Simulation summary

Formula	Symmetry	Method	Remark	E_form [eV per atom]
YAuZn4	F-43m	MACE-MPA-0 (machine-learned potential)	-	-0.25
CuAg4Zn4	I4/mmm	HSE	-	-0.05
B3AlP3As	Pmm2	DFT-LDA	doubtful: it includes the strain energy of another functional's geometry	-0.22
MnWN₂	P6₃/mmc	WC	doubtful: it includes the strain energy of another functional's geometry	-0.74
Hf₄NbN₄	I4/m	PET-OMAD-S (machine-learned potential)	-	-1.72
TaNb₅N₆	R3	rev-vdW-DF2	doubtful: it includes the strain energy of another functional's geometry	-0.91
RbIBr₆	P-1	GGA-PBEsol	-	-0.72
LuZnSn	P6₃/mmc	r²SCAN	-	-0.48